CaYAsSe (R3m) by r2SCAN+rVV10 and r2SCAN → electron Frohlich coupling 0.794, electron polaron binding 24 meV, electron polaron mass 0.36 m_e, hole Frohlich coupling 0.883, hole polaron binding 27 meV, hole polaron mass 0.53 m_e